First-principles data

Compound	Symmetry	Case	Theory	Remark	Formation energy [eV per atom]
GeBiTe3	P21/m	sheet, 1 layer	HSE	doubtful: it includes the strain energy of another functional's geometry	-0.1
CsI2	C2/m	-	AM05	-	-1.2
In₃Se	R3̄m	-	r²SCAN+D3(BJ)	doubtful: it includes the strain energy of another functional's geometry	-0.3
ordered Sc₄Se₀.₅S₂.₅	Immm	-	r²SCAN	-	-1.8
PbMgSSe	P6̄m2	-	GGA-PBEsol	-	-0.9
HgCu₂SiS₃Se	Cm	-	WC	doubtful: it includes the strain energy of another functional's geometry	-0.4
Au₆La	C2/c	-	GGA-PBEsol	-	-0.4
Ta2Nb3Ru	Cmmm	-	SevenNet-0 (machine-learned potential)	-	-0.1
InAl₂Cu₄BS₈	C2	-	HSE	-	-0.7
MgCd4S5	I-4m2	-	PET-OMat-S+D3(BJ) (machine-learned potential)	-	-0.8
Al₄CuIr₂	R3̄m	-	r²SCAN+D3(BJ)+SOC	doubtful: it includes the strain energy of another functional's geometry	-0.7
SnY₂C	R3̄m	-	HSE	doubtful: it includes the strain energy of another functional's geometry	-0.7
Li3Cu2O4	C2/m	-	BEEF-vdW	-	-1.3
Pb₄NaB₃N₆	Im3̄m	-	r²SCAN	-	-0.2
Zr₃CP	Cmcm	-	PET-MAD-S 1.6 (machine-learned potential)	-	-1.2
Ni₂PdCo	P3m1	-	r²SCAN	-	0.1
CdScCsCl₆	P312	-	HSE	-	-2.0
Li3NdBi2	P-3m1	-	MACE-MPA-0 (machine-learned potential)	-	-0.7
ordered MoSe₀.₅Te₁.₅	Pm	two-dimensional (2D) nanosheet, number of layers: 1	HSE06+D3(BJ)	doubtful: it includes the strain energy of another functional's geometry	-0.2
Cs2LaBiSe4	P2/m	-	LAK	-	-1.5
ordered MgS₀.₆Te₀.₄	Immm	-	MS2	doubtful: it includes the strain energy of another functional's geometry	-1.2
Al₂In₃B₃P₈	P222	-	MACE-MPA-0 (machine-learned potential)	-	-0.1
FeCo2	C2/m	-	SOGGA	doubtful: it includes the strain energy of another functional's geometry	0.0
CdSiN₂	I4̄2d	-	PET-OMAD-S (machine-learned potential)	-	-0.7
K₂FrAs	Fm3̄m	-	GGA-PBEsol	-	-0.3
Ti2Co2In	P4/mbm	-	SevenNet-0 (machine-learned potential)	-	-0.4
WNb₃S₈	R3̄m	-	rev-vdW-DF2	-	-1.0
Sc4SiSe3	I4/mmm	-	HSE	doubtful: it includes the strain energy of another functional's geometry	-1.6
NdCeMg₄Si₄	I4/mmm	-	SevenNet-0 (machine-learned potential)	-	-0.5
Ca2Mg3Y	P4/mmm	-	r²SCAN+D3(BJ)	-	-0.1
CrCsTe₂	R3̄m	-	HSE	doubtful: it includes the strain energy of another functional's geometry	-0.8
InZnPS	R3m	-	r²SCAN	-	-0.6